Simulation summary

- CdPo (cadmium polonide) [Pnnm, #58]: DFT-PBEsol net magnetic moment μ 0.00 μB per atom
- Au8 Cd19 Hg20 Pd14 S14 [P-4m2, #115]: r2SCAN+rVV10 atomic volume 20.9 Å³/atom
- Ba2La2MgIr2O12 [R-3], (0001) surface: DFT-r2SCAN surface formation energy 0.48 J m-2
- Bi1 Cu1 O4 Ti1 [Aem2, #39]: r2SCAN+rVV10 formation energy -2.04 eV per atom